Calculated properties

Q: What does DFT (r2SCAN) give for Mg8WO32S7 in Cmm2, no. 35?
A: The fully quasi-harmonic mean linear thermal expansivity at T = 300 K computed with r2SCAN is 14.9 ppm/K and the degree of cancellation of the positive thermal expansivity contribution by negative-γ phonon modes at T = 300 K (r2SCAN meta-GGA) is 0.00 %.

Task: estimate the DFT (r2SCAN) result for TaW2Pd in P4/nmm.
Answer: fully quasi-harmonic mean linear thermal expansivity at T = 300 K computed with r2SCAN 5.9 ppm/K, degree of cancellation of the positive thermal expansivity contribution by negative-γ phonon modes at T = 300 K (r2SCAN meta-GGA) 0.00 %, minimum eigenvalue of the thermal expansion tensor at T = 300 K calculated with r2SCAN 4.3 ppm/K and r2SCAN linear thermal expansion coefficient (LTEC) along the direction of maximum expansion at 300 K 8.6 ppm/K